{"formula": "NaGaSTe", "sg": "P-3m1", "case": "on the lattice of InGaSTe", "xc": "rVV10", "electronic density of states near the Fermi level (within about 0.2 eV) [states/eV per atom]": 0.846}
{"formula": "Sr2PdCuAs2", "sg": "P-6m2", "xc": "SCAN", "electronic density of states near the Fermi level (within about 0.2 eV) [states/eV per atom]": 0.218}
{"formula": "Ti2Mo", "sg": "Fmmm", "xc": "SOGGA", "electronic density of states near the Fermi level (within about 0.2 eV) [states/eV per atom]": 1.392, "Fermi-surface average of v_F [10⁵ m/s]": 2.768}
{"formula": "Nb3Ru", "sg": "Pm-3n", "xc": "DFT-PBEsol", "electronic density of states near the Fermi level (within about 0.2 eV) [states/eV per atom]": 0.726}